The (100) surface of NbAsP (space group C2/m) (7.9 Å film) was studied in r2SCAN meta-GGA, where its density of states within about 0.2 eV of the Fermi energy equals 0.270 states/eV per atom.
the (110) rock-salt TiC surface (space group Fm-3m) (10.7 Å film) was studied in MEAM (force field), where its γ$_{surf}$ equals 3.84 J m-2. Experimentally, TiC (Fm-3m) has a mean surface energy of 1.19 J/m² (face).
Within DFT (PBEsol), the (010) orthorhombic NiGe surface (space group Pnma) (3.5 Å film) is found to have a vacuum work function of 4.91 eV.
Within r²SCAN+rVV10, CoNi$_2$Si$_6$ (space group C2/m) is found to have a density of states within about 0.4 eV of the Fermi energy of 0.155 states/eV per atom.